compound  space group  method  result
Al2AsPSe8  C2  rVV10  incompressibility 21 GPa
ordered Hg₀.₅Mg₀.₅Se₀.₇₅Te₀.₂₅  #115  MS1  formation enthalpy -0.78 eV atom⁻¹
Cs3SeO4H  P-43m  HSE06+BSE  EB of the lowest-lying direct exciton 0.739 eV; spectral position of the lowest-energy bright exciton 3.322 eV; real part of the complex refractive index at 589 nm with excitonic effects 1.742
RuPt  R-3m  r²SCAN  V/N 14.4 Å3/atom